First-principles data

crystal; case; theory; remark; result
gas-phase reaction Hdmap → CH3N(CH3)CH2CHCH2 + H2O; Hdmap: 1-dimethylamino-2-propanol; rev-vdW-DF2//PBE0-D3(BJ); not checked against measurements; enthalpy of reaction at 298 K 67.5 kJ mol⁻¹
gas-phase protolysis WOCl4 + (CH3)2NNH2 → WO(CH3N(CH3)NH)Cl3 + HCl; -; CCSD(T)//ωB97X-D3(BJ); the same calculation in ωB97M-V missed its lab check on transition metals' reaction enthalpies; ΔH_rxn at 298 K -58.0 kJ mol⁻¹
the gas-phase reaction Al(C2H5)2(dmap) → Al(CH3NCH2CH(CH3)O)(C2H5)2 + CH3; dmap: 1-dimethylamino-2-propoxide; optB88-vdW//PBE0-D3(BJ); not checked against measurements; enthalpy of reaction at 298 K 287.8 kJ mol⁻¹
gas-phase reaction Al(acac)Cl2 → Al(acac)Cl + Cl; acac: acetylacetonate; rev-vdW-DF2//PBE0-D3(BJ); not checked against measurements; enthalpy of reaction at 298 K 509.6 kJ mol⁻¹
gas-phase reaction Sc(MeCp)3 + H2O → Sc(MeCp)2(OH) + MeCpH; -; ωB97M-V//PBE0-D3(BJ); not checked against measurements; "enthalpy of reaction at 298 K -42.4 kJ mol⁻¹; reaction free energy at 298 K and 1 bar -58 kJ mol⁻¹; reaction free energy at 500 K and 1 bar -70 kJ mol⁻¹; reaction free energy at 700 K and 1 bar -83 kJ mol⁻¹"
vapor-phase SiCl₂ insertion into a bond of Al(CH₃)₂Cl producing Al(SiCl₂CH₃)(CH₃)Cl; -; PBE0-D3(BJ)//ωB97X-D3(BJ); -; ΔH_rxn at 298 K -165.9 kJ mol⁻¹
gas-phase reaction AlH3 + HF → AlH2F + H2; -; CCSD(T)//PBE0-D3(BJ); -; enthalpy of reaction at 298 K -177.4 kJ mol⁻¹
vapor-phase exchange reaction of TaCl₅ with SiH₃N(CH₃)₂ yielding Ta(N(CH₃)₂)Cl₄ and SiH₃Cl; -; r²SCAN-D4//ωB97X-D3(BJ); not checked against measurements; ΔH_rxn at 298 K -33.7 kJ mol⁻¹